TiW2MoAl12 (space group Pmm2), neutral V_Al defect (site 1 of 8), 32 atoms per supercell, pure elements as reference; r2SCAN+SOC (remark: doubtful: it includes the strain energy of another functional's geometry); defect formation enthalpy ΔH_f: 0.3 eV